O at the [1-210](10-13) STGB in hcp Ru (tilt axis [1-210], boundary plane (10-13)), ground-state interstitial site, Γ = 1/0.67 atoms/nm² by DFT-r2SCAN (remark: this method missed its lab check) -> solute segregation energy, referenced to an interstitial site in bulk Ru (negative values favour segregation) -1.08 eV
N at the coincidence interface of Ru(0001) with Ta-terminated WC-type TaN(0001), one solute atom per 1.01 nm², matched at 16:13 surface cells, rotated by 13.9°, TaN strained by 2.2% and 2.2% by DFT-r2SCAN (remark: not checked against measurements; an idealized interface, with no sites tried inside the TaN) -> minimum segregation energy over all sites, relative to an interstitial site in bulk Ru (negative if bound) -3.16 eV
C at the coincidence interface of Ru(0001) with N-terminated TiN(111), one solute atom per 1.01 nm², matched at 16:13 surface cells, rotated by 13.9°, TiN strained by 0.3% and 0.3% by RPBE (remark: not checked against measurements; an idealized interface, with no sites tried inside the TiN) -> minimum segregation energy over all sites, relative to an interstitial site in bulk Ru (negative if bound) -0.28 eV
H-segregated Ru(0001)/α-quartz SiO<sub>2</sub>(0001) coincidence interface, O-terminated, 0.82 nm² of interface per solute atom, surface cell ratio 13:4, relative rotation 13.9°, residual SiO<sub>2</sub> strain -0.9% / -0.9% by DFT-r2SCAN (remark: not checked against measurements; an idealized interface, with no sites tried inside the SiO2) -> minimum segregation energy over all sites, relative to an interstitial site in bulk Ru (negative if bound) -0.67 eV